First-principles data

We ran DD-PBE0 on HSE06 geometries on the Si-vacancy pair (Si_Hf–v_O) in o-HfO2 in Pca21 (charge -3, spin 1/2, on the O site with 3 Hf at a mean 2.10 Å, about C1 symmetry, nucleus: O with 3 Hf at 2.06 to 2.11 Å, 2.93 Å from the atom with the most spin) (remark: the electron may be partly the host's own; the sign means little, as η is near 1) and found that its quadrupole coupling eQVzz/h of ¹⁷O is 1.76 MHz.